Calculated properties

According to LDA, a (112̄0)-oriented lithium borocarbide surface in P6₃/mmc (4.1 Å thick film) has an ionization energy of 4.0 eV. According to PBE, a (100)-oriented YZnAsO surface in P4/nmm (4.0 Å thick film) has an ionization energy of 4.2 eV. At the LDA level, a nanosheet of antimony telluride in R3̄m (2-layer-thick film) shows an ionization energy of 4.9 eV. Experimentally, SnO (P4/nmm) has an ionisation energy of 4.65 eV (film, p-type, measured in air, photoelectron spectroscopy in air). At the LDA level, a nanosheet of tetragonal tin monoxide (4-layer-thick film) shows an ionization energy of 4.5 eV.